We ran PET-OMAD-S (machine-learned potential) on LaRhBN (P4/nmm) and found that its V/N is 13.8 A^3/atom. We ran DFT (r2SCAN) on a thin (010)-oriented layer of Sc<sub>2</sub>ZrNiAu<sub>2</sub>Al<sub>3</sub> (~12 Å slab cut parallel to {10-10} of the hexagonal parent structure, with Hg occupying the outermost Au sites) and found that its E<sub>vac</sub> − E<sub>F</sub> is 3.86 eV. We ran DFT (LDA) on Ge<sub>Si</sub> (next to 6 Sc and 3 Zr) in trigonal ScZrSi (P31m) (1 in every 18 substituted) (remark: doubtful: it includes the strain energy of another functional's geometry) and found that its substitutional energy is -0.12 eV. When a thin (100)-oriented layer of HfZrSn<sub>2</sub>S<sub>8</sub> (thickness of about 12 Å, with substitution of the outermost S by Se) is calculated with hybrid DFT (HSE06), the theoretical minimum direct band gap is 1.100 eV. When Zn<sub>Al</sub> in tetragonal Mg<sub>2</sub>AgAlTe<sub>4</sub> (I-42m) (1 in every 5 substituted) is calculated with hybrid DFT (HSE06) (remark: doubtful: it includes the strain energy of another functional's geometry), the substitutional energy is 1.48 eV. We ran r2SCAN+D4+SOC on Cu substituting for Zn (4-fold site) in KZn4P3 (R-3m) (1 in 16) (remark: doubtful: it includes the strain energy of another functional's geometry) and found that its substitutional energy is 0.54 eV. When a neutral Zn vacancy (site 1 of 3) in La2AgZn4Ge3 (P-4m2) (30-atom cell) is calculated with vdW-DF2, the density of states within about 0.4 eV of the Fermi energy is 0.358 states/eV per atom. We ran r2SCAN-L on monoclinic InGa<sub>3</sub>Al<sub>8</sub>As<sub>12</sub> (Cm) and found that its hole eff. mass (directional harmonic avg.) is 0.222 m₀. When orthorhombic ScPd<sub>4</sub>ZnIn<sub>2</sub> (Immm) is calculated with MS1, the density of states within about 0.4 eV of the Fermi energy is 0.348 states/eV per atom. When a 2D form of monoclinic HfSeTe (C2/m) (layer count 3) is calculated with DFT (r2SCAN), the electron affinity is 4.88 eV. We ran DFT-PBEsol on a thin (100)-oriented layer of Sc<sub>2</sub>PdSi<sub>2</sub> (thickness ≈ 13 Å, indices referred to the ordered cell, Zr substituted for the outermost Sc) and found that its mean nearest-neighbour distance is 2.545 Å, its z<sub>max</sub> − z<sub>min</sub> of the atomic positions is 11.53 Å and its d<sub>NN</sub> between a substituted site and the rest of the film is 2.737 Å. We ran HISS on orthorhombic MnFeB<sub>2</sub>(010) surface (Amm2) (4.3 Å slab) and found that its E<sub>vac</sub> − E<sub>F</sub> is 4.13 eV.